{"formula": "Ca-Ir-Ga-Sn compound Ca2Ir4Ga3Sn", "sg": "P-4m2, no. 115", "case": "neutral vacancy on the Ir sublattice (VIr) (site 1 of 3), 30-atom host supercell", "xc": "r²SCAN", "density of states within about 0.4 eV of the Fermi level [states/eV per atom]": 0.406}
{"formula": "Pt-Ag-Sn compound Pt6AgSn", "sg": "P4/mmm, no. 123", "case": "neutral vacancy on the Pt sublattice (VPt) (next to 4 Ag and 8 Pt), 32-atom host supercell", "xc": "HSE03", "density of states within about 0.4 eV of the Fermi level [states/eV per atom]": 0.683}